Calculated properties

We ran WC on hexagonal Pd₂Ge in P6₃/mmc (P = 7.5 GPa) and found that its electronic DOS in a window of about ±0.2 eV centered on the Fermi energy is 0.476 states/eV per atom.

We ran revPBE on Fe2Pt3Ni3 in Cmmm and found that its electronic DOS in a window of about ±0.2 eV centered on the Fermi energy is 0.781 states/eV per atom, its spin polarisation of the electronic states near the Fermi level is -54.56 % and its largest local spin magnetic moment μ_spin is 3.168 Bohr magnetons.

When trigonal PdNi in P-3m1 is calculated with PBEsol, the electronic DOS in a window of about ±0.2 eV centered on the Fermi energy is 1.967 states/eV per atom, the mean Fermi speed is 2.041 10⁵ m/s, the spin polarisation of the electronic states near the Fermi level is -73.99 %, the GH is 59.66 GPa, the Hill-averaged Young's modulus is 163.3 GPa and the stiffness matrix element C11 is 301.8 GPa.

When Ta2NbW2C5 in R-3m is calculated with LAK, the electronic DOS in a window of about ±0.2 eV centered on the Fermi energy is 0.299 states/eV per atom.

When cubic ScPb₂PS₆ in Fm-3m is calculated with vdW-DF2, the electronic DOS in a window of about ±0.2 eV centered on the Fermi energy is 0.716 states/eV per atom.

We ran LAK on hexagonal IrBC in P6₃mc and found that its electronic DOS in a window of about ±0.2 eV centered on the Fermi energy is 0.391 states/eV per atom.

We ran r2SCAN on cubic FePd₃ in Pm-3m (constrained to the FeCo₃ lattice) and found that its electronic DOS in a window of about ±0.2 eV centered on the Fermi energy is 0.597 states/eV per atom, its mean Fermi speed is 3.951 10⁵ m/s, its spin polarisation of the electronic states near the Fermi level is -50.29 % and its largest local spin magnetic moment μ_spin is 3.184 Bohr magnetons. In the lab, unstrained FePd3 (phase not stated) shows an ordered moment of 3 μB (for Fe).

We ran PBE on D022 TiAl₃ in I4/mmm (uniaxial [110] strain of -0.8%) and found that its electronic DOS in a window of about ±0.2 eV centered on the Fermi energy is 0.435 states/eV per atom, its mean Fermi speed is 4.633 10⁵ m/s, its energy difference ΔE with respect to the unstrained lattice is 0.901 meV per atom and its uniaxial stress σ (positive in tension) is -2.117 GPa.